DFT results

LDA gives Y$_{2}$AgAuTe (Amm2) (remark: doubtful: it includes the strain energy of another functional's geometry) a ΔE$_{mix}$ vs. P-6m2 Y$_{2}$Ag$_{2}$Te and P-6m2 Y$_{2}$Au$_{2}$Te of -6.506 meV atom⁻¹.